First-principles data

Compound; Symmetry; System; Method; Remark; Result
AgSeO3; P21/m; +3% (001) biaxial strain; PBEsol; -; wavenumber of the lowest-lying optical phonon at the Brillouin zone centre (negative if imaginary) -176.2 cm-1
NbInPb; Cmcm; -; r2SCAN; -; wavenumber of the lowest-lying optical phonon at the Brillouin zone centre (negative if imaginary) 46.76 cm-1
SrCuIn3; I4mm; -; PBEsol; -; "wavenumber of the lowest-lying optical phonon at the Brillouin zone centre (negative if imaginary) 61.61 cm-1; phonon-induced electrical resistivity parallel to the basal plane at 300 K 11.83 μΩ-cm; phonon-limited resistivity along the c axis at 300 K 13.10 μΩ-cm; electron-phonon coupling constant λ 0.377; electron mean free path at 300 K 11.44 nm"
Na2TlAsSe4; I-42m; -; PET-OMat-S (machine-learned potential); -; wavenumber of the lowest-lying optical phonon at the Brillouin zone centre (negative if imaginary) 15.35 cm-1
Cr3Al; Pm-3n; -; MACE-MPA-0 (machine-learned potential); -; wavenumber of the lowest-lying optical phonon at the Brillouin zone centre (negative if imaginary) 166.0 cm-1
MgCdSi2P4; I-4; -; LDA; -; wavenumber of the lowest-lying optical phonon at the Brillouin zone centre (negative if imaginary) 82.39 cm-1
K2CdThTe4; P2/m; -; r2SCAN; -; "wavenumber of the lowest-lying optical phonon at the Brillouin zone centre (negative if imaginary) 19.52 cm-1; ⟨ε∞⟩ 6.371; mean long-wavelength refractive index 2.524"
WPt5; P-62m; uniaxially strained by +1% along [1-100]; SevenNet-0 (machine-learned potential); -; wavenumber of the lowest-lying optical phonon at the Brillouin zone centre (negative if imaginary) 60.82 cm-1
AuGaSTe; I212121; -; r2SCAN; -; wavenumber of the lowest-lying optical phonon at the Brillouin zone centre (negative if imaginary) -40.65 cm-1
ScZrRh2; Fm-3m; -; PBEsol; -; wavenumber of the lowest-lying optical phonon at the Brillouin zone centre (negative if imaginary) 124.0 cm-1
InGa3TlSb5; R3m; -; PET-OMat-S (machine-learned potential); -; wavenumber of the lowest-lying optical phonon at the Brillouin zone centre (negative if imaginary) 21.01 cm-1
InGa5Bi6; P3m1; -2% (0001) biaxial strain; r2SCAN; doubtful: differences from other cells or methods may come from unequal k-meshes, smearings or other settings; wavenumber of the lowest-lying optical phonon at the Brillouin zone centre (negative if imaginary) 19.62 cm-1
Si2Te; Cmcm; P = 8 GPa; LDA; -; wavenumber of the lowest-lying optical phonon at the Brillouin zone centre (negative if imaginary) 15.39 cm-1
LaCu4In; Cmmm; -; HSE03; -; wavenumber of the lowest-lying optical phonon at the Brillouin zone centre (negative if imaginary) 65.40 cm-1
HgZn3S2Se2; Pm; +3% uniaxial strain along [100]; MACE-MPA-0 (machine-learned potential); -; wavenumber of the lowest-lying optical phonon at the Brillouin zone centre (negative if imaginary) 32.49 cm-1
potassium tetrathiophosphate; I-43m; -; PET-MAD-S 1.6+D3(BJ) (machine-learned potential); -; wavenumber of the lowest-lying optical phonon at the Brillouin zone centre (negative if imaginary) 65.40 cm-1
Zr3Pd4P4; I-42m; -; r2SCAN; -; wavenumber of the lowest-lying optical phonon at the Brillouin zone centre (negative if imaginary) -50.28 cm-1
Zn5S2SeTe2; R3m; -; MACE-MPA-0+D3(BJ) (machine-learned potential); -; wavenumber of the lowest-lying optical phonon at the Brillouin zone centre (negative if imaginary) 26.49 cm-1
RuRh2Pt; I-4m2; uniaxially strained by +1% along [001]; HSE06; -; wavenumber of the lowest-lying optical phonon at the Brillouin zone centre (negative if imaginary) 143.1 cm-1
CaAgAl4Ge2; R-3m; -; HSE06; -; wavenumber of the lowest-lying optical phonon at the Brillouin zone centre (negative if imaginary) 68.23 cm-1
HfSeH2; Pmn21; +1% uniaxial strain along [100]; PET-OMAD-S (machine-learned potential); -; wavenumber of the lowest-lying optical phonon at the Brillouin zone centre (negative if imaginary) 98.06 cm-1
In2ZrF6; C2/m; -; r2SCAN; -; "wavenumber of the lowest-lying optical phonon at the Brillouin zone centre (negative if imaginary) 26.39 cm-1; ⟨ε∞⟩ 3.191; mean long-wavelength refractive index 1.786"
ScLa2Al2; Cmmm; -; PBEsol; -; wavenumber of the lowest-lying optical phonon at the Brillouin zone centre (negative if imaginary) 77.87 cm-1
Ge2C; I-4m2; -; r2SCAN; -; wavenumber of the lowest-lying optical phonon at the Brillouin zone centre (negative if imaginary) 101.3 cm-1